First-principles data

- Fe₃Co₆Ni₄Pd₂ (No. 8): MACE-MPA-0 (machine-learned potential) (remark: doubtful) mixing enthalpy with respect to R3m FeCo₂Ni₂ and R3m FeCo₂Pd₂ 6.552 meV atom⁻¹